Calculated properties

1. ZrVSe4, free-standing 2D crystal, in-plane ε_xx = ε_yy = +3.6%: MACE-MPA-0 (machine-learned potential) strain energy 17.54 meV per atom, average in-plane stress (tensile positive) 1.881 N/m
2. In2NAs [P3m1, #156], -0.75% (0001) biaxial strain: PET-OMat-S (machine-learned potential) strain energy 0.808 meV per atom, half-trace of the in-plane stress tensor (compression negative) -0.774 GPa
3. Cd4SSeTe2 [R3m, #160], +1.5% (0001) biaxial strain: DFT-PBE strain energy 2.789 meV per atom, half-trace of the in-plane stress tensor (compression negative) 1.049 GPa
4. GaB5As6 [Pmm2], -3% uniaxial strain along [001], other dimensions held: MACE-MPA-0 (machine-learned potential) strain energy 8.835 meV per atom, uniaxial stress (+ tensile, − compressive) -6.384 GPa
5. PbBa2GeF12 [C2/m, #12], uniaxially strained by -4.5% along [010], zero transverse strain: PET-MAD-S 1.6 (machine-learned potential) strain energy 10.20 meV per atom, uniaxial stress (+ tensile, − compressive) -5.373 GPa
6. SnIn3Ag3Sb [Pm, #6], -2.4% (010) biaxial strain: PET-OMAD-S (machine-learned potential) strain energy 4.639 meV per atom, half-trace of the in-plane stress tensor (compression negative) -1.432 GPa
7. rocksalt sodium hydride, uniaxial strain ∥ [001]: +1.2%: PBE+D3(BJ) strain energy 0.270 meV per atom, uniaxial stress (+ tensile, − compressive) 0.580 GPa
8. NbK3O8 [I-42m, #121], +3.6% (100) biaxial strain: DFT-PBEsol strain energy 6.571 meV per atom, half-trace of the in-plane stress tensor (compression negative) 2.001 GPa
9. Na4H3F [P4/mmm, #123], sheared by +2.25% between the [110] and [001] axes: DFT-r2SCAN strain energy 0.477 meV per atom, stress in shear 0.547 GPa
10. Al8Cu3Ir [C222, #21], +3% (001) biaxial strain: DFT-PBE (remark: doubtful) strain energy 13.88 meV per atom
11. SnSi5C6 [R3, #146], uniaxially strained by -2.25% along [1-100], zero transverse strain: GFN1-xTB (tight binding) strain energy 6.945 meV per atom, uniaxial stress (+ tensile, − compressive) -8.712 GPa
12. AuFeTe2 [Cm], +4.5% uniaxial strain along [100]: SevenNet-0 (machine-learned potential) (remark: doubtful) strain energy 4.343 meV per atom, uniaxial stress (+ tensile, − compressive) 1.024 GPa
13. CuCaP [P63/mmc, #194], -1.5% (0001) biaxial strain: DFT-r2SCAN strain energy 6.040 meV per atom, half-trace of the in-plane stress tensor (compression negative) -3.410 GPa
14. tungsten trioxide [P4/nmm, #129], -0.8% (001) biaxial strain: WC strain energy 2.579 meV per atom, half-trace of the in-plane stress tensor (compression negative) -3.637 GPa
15. Al7P3As4 [C2], +2% biaxial strain in the (001) plane: SevenNet-l3i5 (machine-learned potential) strain energy 6.611 meV per atom, half-trace of the in-plane stress tensor (compression negative) 2.363 GPa
16. MnMg4O5 [R-3m, #166], uniaxial strain ∥ [0001]: -1.6%: rigid-ion Morse (force field) strain energy 1.933 meV per atom, uniaxial stress (+ tensile, − compressive) -3.888 GPa